formula, space group, case, theory, result
Cu3Au-type InPt3, -, "+2.25% [111] uniaxial strain, lateral dimensions fixed", DFT (r2SCAN), min. optical phonon freq. at Γ (imag. as negative) 88.04 cm-1
AsBr3Sr3, "Pm-3m, cubic", -, DFT (PBEsol), reciprocal of the direction-averaged inverse hole effective mass 0.334 m0; GH 20.16 GPa; isotropic Young's modulus in the Voigt–Reuss–Hill (VRH) scheme 50.14 GPa; elastic stiffness c11 80.87 GPa; elastic stiffness c12 8.47 GPa